DFT results

Q: What does r2SCAN+rVV10 give for TlAuH2Cl8 [P-1, #2]?
A: The bulk elastic modulus is 10 GPa.

Task: estimate the r2SCAN result for the Fe-Cu-Al compound FeCu3Al4 [P4/mmm, #123].
Answer: bulk elastic modulus 136 GPa

Q: What does r2SCAN give for Zr2Mo2C3 (zirconium molybdenum carbide) [C2/m, #12]?
A: The bulk elastic modulus is 217 GPa.

Q: What does r2SCAN give for the Sc-Zn-Ga compound Sc2ZnGa [P4/mmm, #123]?
A: The bulk elastic modulus is 84 GPa.

Task: estimate the r2SCAN result for Y2O2(CN2) [P63/mmc, #194].
Answer: bulk elastic modulus 130 GPa

Task: estimate the r2SCAN result for the Ca-Ag-Au compound Ca3Ag2Au [P4/mmm, #123].
Answer: bulk elastic modulus 45 GPa

Q: What does r2SCAN give for Mg5Nb3N8 (magnesium niobium nitride) [R-3m, #166]?
A: The bulk elastic modulus is 206 GPa.

Q: What does r2SCAN+U+rVV10 give for CdMnBr4 (cadmium manganese bromide) [R-3m, #166]?
A: The bulk elastic modulus is 22 GPa.

Q: What does r2SCAN give for the Sc-Co-Au compound Sc4CoAu [C2/c, #15]?
A: The bulk elastic modulus is 78 GPa.

Q: What does r2SCAN give for the Gd-Ni-Al compound Gd4Ni6Al23 [C2/m, #12]?
A: The bulk elastic modulus is 105 GPa.

Task: estimate the r2SCAN result for the Ni-Pd-In compound NiPdIn2 [P4/mmm, #123].
Answer: bulk elastic modulus 136 GPa

Q: What does r2SCAN give for CuPtO2 (copper platinum oxide) [Pmna, #53]?
A: The bulk elastic modulus is 183 GPa.

Q: What does r2SCAN give for La3Ir2PtSn3 [P-62m]?
A: The bulk elastic modulus is 109 GPa.

Task: estimate the r2SCAN+U result for MnCr2NbO8 (manganese chromium niobium oxide) [Cmmm, #65].
Answer: bulk elastic modulus 224 GPa

Task: estimate the r2SCAN result for ZrTa2N (zirconium tantalum nitride) [P4/nmm, #129].
Answer: bulk elastic modulus 216 GPa

Q: What does r2SCAN give for Sc2AsO2 [I4/mmm, #139]?
A: The bulk elastic modulus is 98 GPa.